BaCaCuMnO₅ in P4/nmm by r2SCAN => cell volume per atom 12 Å^3/atom
ReIr₃ in Pm3̄m by r2SCAN => magnetic moment per atom 0.0 μB/atom
K₂SnF₆ in Fm3̄m by r2SCAN => theoretical minimum direct band gap 6.58 eV
Cs₂FeSbS₄ in C2 by r²SCAN+rVV10 => E_form -0.9 eV per atom
Mn₂NbMoO₆ in R3 by r²SCAN+U => ρ 5.55 g/cm3, ΔE vs. competing phases 20 meV atom⁻¹
K2LiYH5 in P4/nmm by PBE => ρ 2.18 g/cm3, ΔE vs. competing phases 21 meV atom⁻¹, cohesive energy (E_coh) 2.50 eV per atom, total density of states (TDOS) at E_F 0.09 per eV per atom
RbCu₂AuTe₂ in C2/m by r²SCAN+rVV10 => theoretical band gap E_g 0.3 eV
double perovskite Ba₂ZnWO₆ by HSE06 => magnetic moment per atom 0.0 μB/atom